According to r²SCAN+rVV10, the band of the O-H stretch of weakly hydrogen-bonded OH bonded to Si (the higher in wavenumber of 2 such; 2 modes per cell) at the reacting site before the step O-SiMe3* + BCl3 → O-BCl2* + SiMe3Cl (earlier: SiMe3(NMe2) binds at O-H and loses NMe2 as HNMe2) on low-cristobalite SiO2(101) (single-silanol coverage: 4.9 nm⁻²) (1.6 nm² cell) (remark: such values missed their lab check in r2SCAN+rVV10; rough for a hydrogen-bonded group) has an anharmonic frequency (Morse estimate) of 3557 cm^-1.